DFT results

crystal; space group; system; functional; incompressibility [GPa]
monoclinic N7Nb5TaTi; Cm, No. 8; -; MACE-MPA-0 (machine-learned potential); 293
CoSe; Fm-3m; at 3 GPa; DFT (PBE); 139
tetragonal Co2Si6Zr; I4/mmm, No. 139; -; SevenNet-0 (machine-learned potential); 163
trigonal AuGa2; P-3m1, No. 164; -; DFT (PBEsol); 81